{"compound": "trigonal Sb2STe2", "space_group": "P3m1", "system": "-3.6% biaxial strain in the (0001) plane", "method": "PBE+D3(BJ)", "mean atomic volume [Å^3/atom]": 27.5}